crystal & case & method & avg. d(Te–O_carboxyl) [Å] & ⟨r(Te–OOH)⟩ [Å] & average Te–OH₂ bond length [Å] & number of H-bonds donated to outer-shell waters & total number of HBs accepted from the outer solvating waters \\
\hline
[Te(C₂HO₄)(OH)₃(H₂O)₂] in water & octahedral, singlet, ligand bound by 1 carboxyl O, protonated at carboxyl O; ligand, in any protonation state: oxalate & B3LYP-D4/C-PCM with 12 explicit outer waters & 2.599 & 1.970 & 2.668 & 5 & 4 \\